Simulation summary

SiH2CH3 adsorbed on the CH2CHCH2-precovered (1.7 nm⁻²), Ni/Si-terminated NiSi(111) surface, 1.16 nm² of surface per periodic cell | rev-vdW-DF2 (remark: this method missed its lab check on clean surfaces) | ΔE_f (vs. CH4(g), SiH4(g), H2(g)) -0.70 eV | adsorption energy difference from the bare surface (positive if weaker) 0.03 eV
CC(O)CCHO on Ir(100) | rev-vdW-DF2 (remark: this method missed its lab check) | ΔE_f (vs. CH4(g), H2O(g), H2(g)) 4.92 eV
interstitial H near the interface of Al2O3 on Si(001), 0.0 Å into the amorphous Al2O3 from interface 2, the lower (001) face of Si against Al2O3, bonded to 1 Si at charge +1, bonded to 1 Si at charge -1, Fermi level at the VBM of Si, against H2 molecules | r2SCAN meta-GGA (remark: one site in one model; not checked against measurements) | E_form(q = +1) 0.50 eV | E_form(q = -1) 0.47 eV
an interstitial O2 molecule in amorphous In-Zn oxide (In:Zn = 1:1), at a site beside a void where it rests at charge 0 as a triplet O2 molecule, with O bonded to In at 2.58 Å, and O bonded to Zn at 2.19 Å, Fermi level at the conduction band minimum, against O2 gas | r2SCAN meta-GGA (remark: a learned potential made the glass; not checked against measurements, and a related check on crystals missed; without dispersion; one site in one model; in a larger cell the conduction band may take its electrons) | E_form, charge state -2 1.01 eV
Si(CH3)2(OC(CH3)(CHC(CH3)(O)))/Pt(111) adsorption system | RPBE//rev-vdW-DF2 (remark: the same calculation in rev-vdW-DF2 missed its lab check) | formation energy ΔE_f with respect to gaseous CH4, H2O, SiH4 and H2 6.18 eV
HCO adsorbed on Ru(0001) precovered with 5.9 C2H5 per nm², 1.02 nm² cell | optB88-vdW//rev-vdW-DF2 (remark: the same calculation in rev-vdW-DF2 missed its lab check on clean surfaces; the layer rearranges into a higher form than its reference, and a lower one may exist; an adsorbed state may be short-lived) | ΔE_f (vs. CH4(g), H2O(g), H2(g)) 1.66 eV | adsorption energy difference from the bare surface (positive if weaker) 0.53 eV
Co(cyclo[C(CHCH3)CHCHCHCH]) adsorbed on Co/Si-terminated CoSi2(110) | r2SCAN+rVV10//rev-vdW-DF2 (remark: the same calculation in rev-vdW-DF2 missed its lab check; the surface itself rearranges) | formation energy referenced to solid Co and gas-phase CH4 and H2 6.26 eV
SiN(CH3)2 adsorbed on Sc/Si-terminated ScSi(010) (axes c < a < b) | RPBE//rev-vdW-DF2 (remark: the same calculation in rev-vdW-DF2 missed its lab check) | formation energy ΔE_f with respect to gaseous CH4, NH3, SiH4 and H2 1.77 eV
AlBrCl adsorbed on Al-terminated D023-ZrAl3(110) | optB88-vdW//rev-vdW-DF2 (remark: the same calculation in rev-vdW-DF2 missed its lab check) | ΔE_f [Al(s), HBr(g), HCl(g), H2(g) reference] -3.64 eV
SiBrCl/MoSi2(110) (tetragonal phase, Mo/Si-terminated) | rev-vdW-DF2 (remark: this method missed its lab check; some starts fell apart, so it may be short-lived) | formation energy ΔE_f with respect to gaseous HCl, SiH4, HBr and H2 -2.88 eV
atomic Si adsorbed on Si-terminated Mo3Si(110) precovered with 5.9 O per nm², 1.35 nm² of surface per periodic cell | r2SCAN+rVV10//rev-vdW-DF2 (remark: the same calculation in rev-vdW-DF2 missed its lab check on clean surfaces) | E_f (vs. SiH4(g), H2(g)) -0.38 eV | adsorption energy difference from the bare surface (positive if weaker) 0.14 eV
V_Ga near the SiO2/Al0.25Ga0.75N interface on the polar faces of Al0.25Ga0.75N, 5.8 Å into the Al0.25Ga0.75N from interface 1, the metal face, (0001), of Al0.25Ga0.75N against SiO2, at a site bonded to 4 N, Fermi level at the VBM of Al0.25Ga0.75N, against α-Ga | r2SCAN meta-GGA (remark: one site in one model; not converged with the cell's size; an unsure charge correction; not checked against measurements) | E_form(q = -2) 9.12 eV | E_form(q = -3) 10.76 eV